Simulation summary

Crystal & Symmetry & Case & Theory & Remark & Result \\
\hline
reaction MoCp(CO)2(NO)* → MoCp(CO)(NO)* + CO* on Mo(321) precovered with 10.8 H per nm² & - & 1.67 nm² cell & harmonic transition-state theory on rev-vdW-DF2 & this method missed its lab check on clean surfaces' barriers; an adsorbed state may be short-lived; may be too fast, as any rise to the separated fragments isn't counted & log10(kf/s⁻¹) at 200 °C 8.5; log10(kf/s⁻¹) at 300 °C 9.3; log10(kf/s⁻¹) at 400 °C 9.9 \\
homogeneous gas reaction in which Ru(C6H6) oxidatively adds PH3 to afford RuH(C6H6)(PH2) & - & - & ωB97X-D3(BJ) & - & r(P-H) for the reacting bond of reactant 2 1.42 Å; P–H Mayer bond order in the second reactant (reacting bond) 0.98; Hirshfeld charge of the phosphorus atom in the second reactant 0.02 e \\
one Hf adatom at the triangular-microfaceted B step of the Cu(111) surface & - & - & r2SCAN+rVV10 & this method missed its lab check on metal adatoms; one such structure, met by chance & E_ads (free-atom reference) after it has entered or rearranged the surface -6.104 eV \\
amorphous Ta2O5 with a surface OH concentration of 4.7 per nm² & - & reaction O-Zr(NMe2)3* + H2O → O-Zr(NMe2)2(OH)* + HNMe2 (co-reactant's ligand exchange; following O-H* + Zr(NMe2)4 → O-Zr(NMe2)3* + HNMe2; the grafted Zr is bonded to two O and one OH of the surface), 1.27 nm² cell & HSE06-D3(BJ)//r2SCAN+rVV10 & not checked against measurements; one patch of a glass that a learned potential made; other bonds change too; the reference surface relaxed to a lower form; the starting fragment isn't quite the equation's & E(separated products) − E(separated reactants) -0.85 eV; reaction energy excluding product desorption (separated reactants to adsorbed products) -1.67 eV; desorption energy of the gas-phase product 0.83 eV \\
SiO2 over Si3N4 & - & Si atom (bonded to 3 N at 1.76 to 1.78 Å; 1.8 Å from the defect's centre; 6.5 Å into the amorphous Si3N4 from the interface) at an N vacancy (charge -3; 6.2 Å into the amorphous Si3N4 from the interface) in a stack & PBEsol ΔSCF on HSE06 geometries & atoms' shifts narrowly missed their lab check; one small model of the interface; not converged with the cell's size; the frozen core made Si's shifts 12% too large in test molecules & XPS binding-energy shift of Si 2p from the same atom's defect-free value -2.83 eV; initial-state Si 2p binding energy shift relative to the same atom in the defect-free structure -2.29 eV; final-state relaxation contribution to the Si 2p BE shift vs. the same atom with no defect -0.54 eV \\
tetragonal SrTiO3(001) (SrO termination), clean at the outset, carrying 2.5 adsorbed HCl per nm² & - & reaction HCl(g) → HCl(surface, split or whole), 1.21 nm² cell & r2SCAN+rVV10 & not checked against measurements & average reaction energy from zero to this coverage -2.46 eV; mean energy of reaction for raising the coverage from 0.8 per nm² to this value -2.34 eV \\
amorphous oxide with a metal composition of In:Ga:Zn = 2:1:3 & - & O atom (bonded to 1 In and 2 Zn; to 1 In and 3 Zn without the defect; 3.05 Å from the defect) at an O vacancy holding one H (charge +1; as H on metal; the missing O was bonded to 2 In and 2 Zn; nearest metals Zn at 2.0 Å, In at 2.3 Å, In at 2.3 Å, Zn at 3.0 Å and Zn at 3.1 Å) & HSE06 on r2SCAN geometries & such values missed their lab check; a learned potential made the glass & ¹⁷O quadrupolar coupling constant C_Q 5.24 MHz \\
bare WC(0001), ending in W & - & ordered monolayer of the phosphonic acid C8H19O3P (R-PO(OH)2 → RPO3H* + ½ H2, R = octyl) & optB88-vdW on rev-vdW-DF2 geometries & this kind of calculation missed its lab check & optimal packing density among 3.42, 3.9 and 4.55 (lowest energy per molecule) 4.55 molecules/nm² \\
reaction AlH(CH3)2* → AlH(CH3)* + CH3* on Al/Rh-terminated RhAl(110) precovered with 5.9 Cl per nm² & - & 1.01 nm² cell & harmonic transition-state theory on optB88-vdW//rev-vdW-DF2 & the same calculation in rev-vdW-DF2 missed its lab check on clean surfaces' barriers; the layer rearranges into a higher form than its reference, and a lower one may exist; no saddle, and the path may rise further & log10 of the reverse reaction rate per site in s⁻¹ at unit coverages and 300 °C 8.2; log10 of the reactive sticking probability at 300 °C, assuming no blocking by the layer 0.0 \\
amorphous In-Ga-Zn oxide (In:Ga:Zn = 10:1:1) & - & O atom (bonded to 3 In and 1 Zn at 2.01 to 2.18 Å), defect-free, quenched sample 7 & r²SCAN & such values missed their lab check; a learned potential made the glass; the sign means little, as η is near 1 & ¹⁷O quadrupolar coupling constant C_Q 2.53 MHz; EFG asymmetry parameter η 0.94 \\
Rh (elemental rhodium) & Fm-3m & in uniaxial strain normal to (110), lateral lattice held & r²SCAN & run without spin, though a magnetic state lies lower at the highest stress; past the first instability in r2SCAN & dilatation at 30% applied strain in tension 30.0 %; dilatation at 33% applied strain in tension 33.0 %; dilatation at 36% applied strain in tension 36.0 %; dilatation at 39% applied strain in tension 39.0 %; dilatation at 42% applied strain in tension 42.0 %; dilatation at 45% applied strain in tension 45.0 % \\
aqueous-phase [GeCl(OH)(H2O)2] & - & seesaw, singlet & ωB97M-V/SMD//B3LYP-D4 with no outer waters & - & WBO(Ge–Cl) 0.78; bond order between germanium and coordinated OH⁻ from Wiberg analysis 0.78; Wiberg bond index for Ge–O(aqua) 0.21 \\
a-In-Ga-O (cation ratio In:Ga = 2:1) & - & O atom (bonded to 3 In and 1 Ga; 2.78 Å from the defect) at an O vacancy with one H 4.4 Å away (charge +1; as H on metal; the missing O was bonded to 1 In and 2 Ga; the metals nearest to the vacant site are Ga at 2.1 Å, Ga at 2.5 Å, In at 2.7 Å, In at 3.1 Å and Ga at 3.2 Å) & LAK on r2SCAN geometries & such values missed their lab check; a learned potential made the glass & ¹⁷O quadrupolar coupling constant C_Q 2.47 MHz \\
underdense amorphous InGaZnO4 of density 5.24 g/cm³ & - & O atom (of those within 4 Å) whose 1s level changes most at an O vacancy (charge 0) & HSE06 on r2SCAN geometries & such values missed their lab check; a learned potential made the glass; some sites aren't minima in HSE06; some sites include a lasting rearrangement of the glass & magnitude of the ¹⁷O quadrupole coupling constant C_Q (e²qQ/h), mean of 8 sites bonded to 1 In, 1 Ga and 1 Zn 4.79 MHz \\
a bilayer of GaSe-type Ga2SSe (S-Ga-Ga-Se from the bottom) on SnS2 in AbC AccA stacking & - & sites lettered from the bottom, anions in capitals, strained to a common lattice & HSE06-D3(BJ) on r2SCAN+rVV10 geometries & not checked against measurements & electrostatic potential of the top vacuum region relative to the bottom one 232.1 mV \\
a-Y2Si2O7 & - & reaction Y-O + NH3 → Y-NH2 + H-O of one molecule with one Y-O bond, mean over 3 typical bonds & rev-vdW-DF2 on r2SCAN+rVV10 geometries & the same calculation in r2SCAN+rVV10 missed its lab check on reaction energies; a learned potential made the glass; the search is unsure in glasses with a metal; at some sites the attacked bond doesn't fully break & ΔrE relative to the infinitely separated molecule and glass, negative if exoergic 1.69 eV \\
Hf0.5Zr0.5O2 (Pca2₁) & - & (011) film at -2% biaxial strain, one quasi-random Hf16Zr16O64 cell, uniform polarization reversal with oxygen crossing the cation planes, through Pbcm & GGA-PBEsol & the same calculation in r2SCAN+rVV10 missed its lab check; real films switch at far lower fields & forward intrinsic coercive field (maximum-slope estimate from the switching path) 19.8 MV/cm; homogeneous-switching coercive field from the path's steepest slope, backward 19.6 MV/cm \\
single Zr adatom at a close-packed step of V(110) & - & - & transition-state theory on RPBE with PBEsol's prefactor & the same calculation in r2SCAN+rVV10 missed its lab check on barriers & k_hop,down per path (T = 25 °C) 1.6e-09 s⁻¹; k_hop,down per path (T = 100 °C) 2.7e-05 s⁻¹; k_hop,down per path (T = 250 °C) 1.9 s⁻¹; k_hop,down per path (T = 400 °C) 910 s⁻¹ \\
IrSi (iridium monosilicide) & Pnma & Nb_Si & r²SCAN & not checked against measurements & Nb impurity formation energy, referenced to bulk Nb and bulk Si 1.40 eV \\
Ni2Si & Pnma & Cl migration by the interstitial mechanism & r²SCAN & not checked against measurements; the small cell strains the interstitial, raising its energy; the small cell strains the saddle, raising its energy; an unconverged hop may be higher & migration energy for three-dimensional diffusion excluding zero-point energy 0.82 eV; zero-point-corrected energy barrier to three-dimensional migration 0.82 eV \\
hydroxylated monoclinic HfO2(-111), with 2.3 terminal OH and 2.3 bridging OH per nm² & - & band of the Hf-O stretch of OH bonded to two Hf (one mode per cell) at the reacting site after the step O-H* + MoOCl4 → O-MoOCl3* + HCl, 1.3 nm² cell & rev-vdW-DF2 & such values missed their lab check in r2SCAN+rVV10; other bonds also changed, which the equation doesn't show; the product may have lower forms; less sure, as it couples to atoms that were held & harmonic vibrational frequency 520 cm^-1 \\
a-GeSe2 & - & reaction Ge-Se + HCl → Ge-Cl + H-Se of one molecule with one Ge-Se bond, at one 2.44 Å bond picked for a low transition state, with the attacked Ge bonded to 2 Se, and the leaving Se to 2 Ge at an angle of 94° to the bond & transition-state theory on r2SCAN+rVV10 & not checked against measurements; a learned potential made the glass; may be several orders of magnitude too high; the attacked bond doesn't fully break; no tunnelling or back reaction & log10(k/s⁻¹) at 25 °C, with the molecule already next to the bond 4.9; log₁₀ k_eff (effective rate per bond in s⁻¹, equilibrium with 1 bar gas, 25 °C) 0.0 \\
amorphous oxide with a metal composition of In:Ga:Zn = 2:1:1 & - & Ga atom (with a share of the trapped electrons; neighbours O at 1.85, 1.90 and 1.94 Å; nearest metal In at 2.61 Å; 1.68 Å from the defect) at an O vacancy (charge 0; the missing O was bonded to 1 In and 2 Ga; nearest metals In at 1.6 Å, Ga at 1.7 Å, Ga at 2.2 Å, Zn at 3.4 Å and Zn at 3.5 Å) & LAK ΔSCF on r2SCAN geometries & not checked against measurements; a learned potential made the glass & Ga 2p core-level shift (CLS) from the mean Ga binding energy in the pristine film -0.82 eV \\
wurtzite gallium mononitride & P6_3mc & As_N–Ca_Ga center, charge 0, spin 1/2, about C3v symmetry, nucleus: Ga with 3 N at 1.91 to 1.95 Å and 1 As at 2.28 Å, 2.28 Å from the atom with the most spin, mean of 3 alike & r2SCAN on HSE06 geometries & - & e²qQ/h for ⁶⁹Ga 18.3 MHz; local spin population from Voronoi analysis 0.007 electrons \\